Relaxed structures from a DFT study of B on Ga's site next to Cu on Ga's site in GaAs (F-43m)

They can include metastable forms, forms that only their symmetry keeps from distorting, and reference structures, such as a clean host or a free molecule. Many lattices were held, and may come from another functional. Learned potentials proposed many of the starting structures, and made any amorphous part.

A supercell with the defect (32 As, 1 B, 1 Cu and 30 Ga atoms, charge -2), relaxed in r2SCAN:
64
Lattice="0 0 -11.3358 11.3362 0 0 0 -11.3362 0" pbc="T T T"
Ga 0.038 -11.291 -11.299
Ga 2.784 -8.539 -11.304
Ga 8.504 -8.508 -11.316
Ga 0.013 -5.661 -11.323
Ga 5.659 -5.672 -11.329
Ga 2.887 -2.807 -11.305
Ga 5.64 -0.044 -11.308
As 1.496 -10 -9.852
As 7.101 -9.931 -9.882
As 4.251 -7.103 -9.912
As 9.946 -7.121 -9.881
As 7.088 -4.253 -9.918
As 1.412 -4.198 -9.883
As 9.936 -1.416 -9.917
As 4.164 -1.341 -9.851
Ga 5.626 -2.791 -8.567
Ga 0.058 -8.603 -8.491
Ga 2.831 -5.659 -8.505
Ga 8.506 -5.68 -8.513
Ga 5.65 -8.528 -8.445
Ga 0.015 -2.739 -8.391
Cu 2.766 -0.027 -8.426
Ga 8.56 -0.011 -8.446
As 4.193 -9.976 -7.153
As 1.42 -7.1 -7.086
As 7.116 -7.102 -7.07
As 9.913 -4.256 -7.089
As 4.214 -4.193 -7.091
As 7.057 -1.406 -7.095
As 1.279 -1.179 -6.964
As 10.097 -10.088 -6.92
Ga 5.632 -11.273 -5.701
Ga 2.827 -8.587 -5.714
Ga 8.562 -8.562 -5.665
Ga 0.005 -5.67 -5.674
Ga 5.651 -5.647 -5.682
Ga 8.542 -2.767 -5.698
Ga 2.724 -2.735 -5.704
B 0.01 -0.046 -5.652
As 1.263 -10.074 -4.413
As 10.059 -1.264 -4.399
As 4.22 -7.105 -4.266
As 1.42 -4.251 -4.253
As 7.106 -4.212 -4.266
As 4.242 -1.405 -4.276
As 7.086 -9.917 -4.248
As 9.921 -7.085 -4.248
Ga 8.553 -11.319 -2.885
Ga 11.327 -8.564 -2.881
Ga 0.013 -2.778 -2.882
Ga 2.782 -0.007 -2.881
Ga 5.652 -8.501 -2.835
Ga 2.821 -5.68 -2.839
Ga 8.496 -5.655 -2.838
Ga 5.659 -2.815 -2.848
As 4.222 -9.926 -1.431
As 9.92 -9.93 -1.405
As 1.413 -7.118 -1.435
As 7.086 -7.088 -1.413
As 4.25 -4.259 -1.429
As 9.931 -4.224 -1.439
As 1.421 -1.42 -1.399
As 7.112 -1.404 -1.448
Ga 8.505 -2.823 -0.002

A supercell with the defect (32 As, 1 B, 1 Cu and 30 Ga atoms, charge -2), relaxed in HSE06:
64
Lattice="0 0 -11.3358 11.3362 0 0 0 -11.3362 0" pbc="T T T"
Ga 0.038 -11.291 -11.301
Ga 2.783 -8.537 -11.306
Ga 8.505 -8.507 -11.316
Ga 0.013 -5.662 -11.323
Ga 5.66 -5.672 -11.33
Ga 2.887 -2.811 -11.307
Ga 5.643 -0.043 -11.311
As 1.487 -9.992 -9.861
As 7.102 -9.93 -9.882
As 4.251 -7.102 -9.913
As 9.945 -7.12 -9.88
As 7.089 -4.254 -9.918
As 1.41 -4.198 -9.881
As 9.934 -1.414 -9.918
As 4.174 -1.35 -9.863
Ga 5.627 -2.793 -8.567
Ga 0.054 -8.605 -8.488
Ga 2.831 -5.66 -8.504
Ga 8.507 -5.678 -8.511
Ga 5.654 -8.525 -8.446
Ga 0.012 -2.736 -8.389
Cu 2.765 -0.034 -8.421
Ga 8.562 -0.009 -8.443
As 4.204 -9.968 -7.147
As 1.42 -7.101 -7.085
As 7.119 -7.1 -7.07
As 9.914 -4.256 -7.089
As 4.212 -4.192 -7.09
As 7.059 -1.407 -7.095
As 10.103 -10.096 -6.911
As 1.261 -1.179 -6.948
Ga 5.635 -11.276 -5.7
Ga 2.827 -8.592 -5.713
Ga 8.564 -8.564 -5.666
Ga 0.006 -5.67 -5.673
Ga 5.651 -5.648 -5.682
Ga 8.545 -2.766 -5.698
Ga 2.72 -2.732 -5.704
B 0.004 -0.048 -5.643
As 1.255 -10.08 -4.418
As 10.059 -1.258 -4.4
As 4.218 -7.106 -4.267
As 1.42 -4.25 -4.253
As 7.107 -4.212 -4.267
As 4.242 -1.406 -4.275
As 7.086 -9.916 -4.247
As 9.921 -7.085 -4.249
Ga 8.553 -11.319 -2.884
Ga 11.329 -8.565 -2.883
Ga 0.011 -2.776 -2.883
Ga 2.78 -0.005 -2.883
Ga 5.653 -8.501 -2.836
Ga 2.823 -5.679 -2.84
Ga 8.497 -5.656 -2.838
Ga 5.66 -2.816 -2.847
As 4.222 -9.925 -1.433
As 9.919 -9.928 -1.407
As 1.413 -7.115 -1.438
As 7.086 -7.088 -1.413
As 4.25 -4.26 -1.43
As 9.931 -4.224 -1.44
As 1.421 -1.42 -1.401
As 7.113 -1.404 -1.449
Ga 8.505 -2.824 -0.001

A supercell with the defect (32 As, 1 B, 1 Cu and 30 Ga atoms, charge -2), relaxed in PBEsol:
64
Lattice="0 0 -11.3358 11.3362 0 0 0 -11.3362 0" pbc="T T T"
Ga 0.043 -11.292 -11.299
Ga 2.786 -8.542 -11.301
Ga 8.505 -8.507 -11.316
Ga 0.013 -5.662 -11.322
Ga 5.66 -5.671 -11.332
Ga 2.887 -2.808 -11.303
Ga 5.638 -0.043 -11.306
As 7.103 -9.932 -9.88
As 4.251 -7.104 -9.914
As 9.95 -7.125 -9.878
As 7.086 -4.252 -9.918
As 1.409 -4.195 -9.88
As 9.936 -1.416 -9.92
As 1.509 -10.014 -9.843
As 4.149 -1.328 -9.844
Ga 5.622 -2.789 -8.572
Ga 0.061 -8.611 -8.489
Ga 2.83 -5.661 -8.505
Ga 8.504 -5.681 -8.514
Ga 5.653 -8.525 -8.447
Ga 0.012 -2.736 -8.387
Cu 2.764 -0.034 -8.412
Ga 8.565 -0.01 -8.441
As 4.188 -9.979 -7.164
As 1.419 -7.101 -7.086
As 7.117 -7.102 -7.068
As 9.912 -4.256 -7.091
As 4.211 -4.189 -7.094
As 7.052 -1.403 -7.099
As 1.273 -1.165 -6.962
As 10.112 -10.099 -6.909
Ga 5.631 -11.27 -5.703
Ga 2.828 -8.59 -5.714
Ga 8.567 -8.566 -5.666
Ga 0.004 -5.669 -5.673
Ga 5.65 -5.644 -5.682
Ga 8.543 -2.762 -5.702
Ga 2.721 -2.733 -5.709
B 0.013 -0.046 -5.642
As 1.258 -10.078 -4.418
As 10.061 -1.258 -4.404
As 4.219 -7.105 -4.267
As 1.421 -4.25 -4.254
As 7.108 -4.209 -4.268
As 4.241 -1.404 -4.28
As 7.086 -9.916 -4.25
As 9.921 -7.086 -4.249
Ga 8.554 -11.318 -2.884
Ga 11.328 -8.565 -2.882
Ga 0.009 -2.779 -2.884
Ga 2.782 -0.006 -2.882
Ga 5.654 -8.499 -2.838
Ga 2.821 -5.68 -2.837
Ga 8.495 -5.656 -2.84
Ga 5.66 -2.814 -2.849
As 4.222 -9.925 -1.433
As 9.923 -9.93 -1.402
As 1.415 -7.121 -1.432
As 7.086 -7.088 -1.413
As 4.249 -4.256 -1.429
As 9.93 -4.225 -1.441
As 1.42 -1.422 -1.4
As 7.111 -1.403 -1.447
Ga 8.504 -2.826 -0.003

A supercell with the defect (32 As, 1 B, 1 Cu and 30 Ga atoms, charge -2), relaxed in RPBE:
64
Lattice="0 0 -11.3358 11.3362 0 0 0 -11.3362 0" pbc="T T T"
Ga 0.042 -11.29 -11.3
Ga 2.785 -8.54 -11.303
Ga 8.505 -8.506 -11.316
Ga 0.013 -5.66 -11.322
Ga 5.66 -5.672 -11.331
Ga 2.889 -2.811 -11.306
Ga 5.642 -0.042 -11.308
As 7.104 -9.932 -9.879
As 4.253 -7.104 -9.914
As 9.951 -7.125 -9.878
As 7.087 -4.253 -9.918
As 1.408 -4.193 -9.879
As 9.937 -1.416 -9.92
As 1.506 -10.01 -9.846
As 4.156 -1.332 -9.85
Ga 5.624 -2.79 -8.573
Ga 0.057 -8.611 -8.488
Ga 2.83 -5.661 -8.506
Ga 8.504 -5.683 -8.516
Ga 5.655 -8.523 -8.445
Ga 0.013 -2.736 -8.384
Cu 2.762 -0.044 -8.411
Ga 8.566 -0.008 -8.44
As 4.191 -9.978 -7.163
As 1.419 -7.101 -7.085
As 7.118 -7.1 -7.065
As 9.91 -4.259 -7.091
As 4.211 -4.188 -7.093
As 7.052 -1.404 -7.097
As 1.263 -1.165 -6.952
As 10.113 -10.1 -6.906
Ga 5.632 -11.269 -5.701
Ga 2.827 -8.592 -5.713
Ga 8.568 -8.566 -5.669
Ga 0.005 -5.669 -5.673
Ga 5.648 -5.642 -5.682
Ga 8.544 -2.761 -5.701
Ga 2.718 -2.732 -5.711
B 0.008 -0.043 -5.639
As 1.256 -10.08 -4.42
As 10.063 -1.256 -4.406
As 4.218 -7.106 -4.269
As 1.422 -4.25 -4.254
As 7.109 -4.208 -4.269
As 4.241 -1.405 -4.28
As 7.086 -9.915 -4.248
As 9.921 -7.085 -4.249
Ga 8.555 -11.321 -2.886
Ga 11.33 -8.566 -2.884
Ga 0.006 -2.776 -2.886
Ga 2.78 -0.004 -2.883
Ga 5.653 -8.498 -2.837
Ga 2.82 -5.682 -2.838
Ga 8.495 -5.655 -2.84
Ga 5.658 -2.814 -2.848
As 4.223 -9.925 -1.433
As 9.921 -9.93 -1.404
As 1.412 -7.12 -1.434
As 7.087 -7.088 -1.413
As 4.25 -4.26 -1.43
As 9.931 -4.224 -1.442
As 1.42 -1.423 -1.4
As 7.112 -1.402 -1.449
Ga 8.504 -2.825 -0.003
